First-principles data

Within r²SCAN, F4LuRb (Cmcm) is found to have a D_calc of 4.74 g/cc and a cohesive energy of the solid of 5.34 eV/atom.
Within r²SCAN, Be12Pd (I4/mmm) is found to have a G of 72 GPa and a Young's modulus (Y) of 182 GPa.
AlInPt (F-43m) was studied in r²SCAN, where its atomic volume equals 19.6 Å³/atom.
Within r²SCAN, GaN3W (Cc) is found to have an atomic volume of 16.6 Å³/atom.
Within a learned potential, which relaxed it where DFT didn't, HfInPt2 (Fm-3m) is found to have a MLIP-relaxed volume of 17.46 Å³/atom, a MLIP formation energy of the MLIP-relaxed structure of -0.872 eV/atom and an E_hull (ML potential only, no DFT relaxation) of 36 meV atom⁻¹.
Within r²SCAN, CdInLiS2 (R3m) is found to have a decomposition energy ΔE_d (compound minus competing phases) of 23 meV atom⁻¹.
Within r2SCAN+rVV10, Hg2O12S3Zn2 (C2/c) is found to have a calculated VBM–CBM gap of 3.17 eV.
Within PBEsol, Li2NiH4 (P4/mmm) is found to have an e-ph-limited resistivity at 300 K, minimised over current direction of 2.39 uOhm cm, a Drude scattering time τ at 300 K of 66.3 fs, a PBEsol plasma energy of 3.63 eV, a phonon contribution to the electrical resistivity at 77 K (Ziman formula) of 0.22 uOhm cm and a phonon-limited TCR at 300 K of 0.61 % per K.
Within r2SCAN+rVV10, K3Cu4S4 (C2/m) is found to have a transparency bandwidth above the lowest plasmon energy of 0.04 eV, a width of the hyperbolic energy window of 1.20 eV, a C* (CIE L*C*h) of 3, a L* value of 48, a colour coordinate a* of -3 and a colour coordinate b* of -1.
Within r²SCAN, GeS4Zn2 (I-4) is found to have an atomic volume of 20.7 Å³/atom.
Li8Pb3 (R-3m) was studied in r²SCAN, where its transport spin polarization (negative if minority spins dominate) equals 0.0 %, its minimum directional plasma frequency equals 2.66 eV, its highest Drude plasma frequency along any direction equals 4.48 eV, its ρλ product equals 25.1 10⁻¹⁶ Ω m², its minimum ρλ over the transport axes equals 19.9 10⁻¹⁶ Ω m² and its worst-axis ρλ product equals 51.9 10⁻¹⁶ Ω m².
Within r2SCAN+U, Li3CoF5 (P21/c) (remark: the magnetic order is undecided) is found to have a largest local moment of 2.62 μB, a saturation magnetisation μ_0M_s of 0.00 T and an energy advantage of parallel spin alignment over the best alternative arrangement of -1 meV per magnetic atom.